{"formula": "Al-terminated CsCl-type NiAl(100) with 6.9 N atoms per nm², deposited at random and annealed", "case": "mean of 2 samples, 131 Å² surface cell", "xc": "r2SCAN", "remark": "not checked against measurements", "fraction of reflected electrons with conserved in-plane wavevector": 0.29, "probability of electron reflection into another band": 0.17}